First-principles data

* gas-phase reaction SnCl4 + NH3 → SnCl3(NH2) + HCl: transition-state theory on ωB97M(2)//PBE0-D3(BJ) (remark: not checked against measurements; the saddle lies below the separated products; the barrier from the reactants' complex may be much higher) log10 of the effective first-order rate constant in s⁻¹ for 100 Pa of coreactant at 200 °C -4.0, log10 of the effective first-order rate constant in s⁻¹ for 100 Pa of coreactant at 300 °C -2.8, log10 of the effective first-order rate constant in s⁻¹ for 100 Pa of coreactant at 400 °C -1.9
* amorphous In-Ga-Zn-O (In:Ga:Zn = 1:1:4), O atom (bonded to 1 In and 3 Zn; 3.00 Å from the defect) at interstitial H (charge -1; as a hydroxyl; nearest metals Zn at 2.4 Å, Zn at 2.5 Å, Ga at 2.5 Å, Ga at 2.8 Å and In at 3.2 Å): HSE06 on r2SCAN geometries (remark: such values missed their lab check; a learned potential made the glass; it may ionize in a larger cell; metals trap two of the electrons, and in HSE06 such forms are almost never as stable as charge +1; includes a lasting rearrangement of the glass) ¹⁷O quadrupolar coupling constant C_Q -2.74 MHz